Simulation summary

- 4H-SiC (P63mc), interstitial O, 4H polytype, charge -2, no free-carrier scattering, 1e20 defects/cm³, averaged over directions: HSE06 (partly with r2SCAN force constants) + T-matrix and Boltzmann transport (remark: the same calculation in r2SCAN missed its lab check on dopants that give free carriers; the defect's scattering is probably a little low) LTC at 300 K with the defect modelled as massless and altering only the interatomic force constants 311 W/m·K